Computed values

RPBE//rev-vdW-DF2 predicts that the reaction H2* → 2 H* on Ir(211) precovered with 2.2 (Cp) per nm² (1.82 nm² cell) (remark: any barrier to entering the layer is left out; the saddle is mainly another motion than the bond's breaking) has an apparent activation barrier, referenced to the gas-phase reactant of 0.21 eV.